First-principles data

[PET-OMAD-S (machine-learned potential)] Ag1 Cu1 N1 (space group Cmce) (remark: doubtful: it relaxed to a cell whose proportions differ from the given one's by over 8%): average volume per atom = 12.4 Å3/atom